First-principles data

Compound; Space group; System; Functional; Remark; Migration barrier within the (001) plane [eV]; Em (3D), upper bound [eV]; Highest saddle-point energy along the Ni diffusion path relative to bulk Ni [eV]
Ta₄N₃; I4/mmm; migration of the Ni interstitial, ordered-vacancy NaCl-type structure; optB86b-vdW on r2SCAN geometries; "not checked against measurements; a lower path may be missing"; 4.17; 4.39; 6.34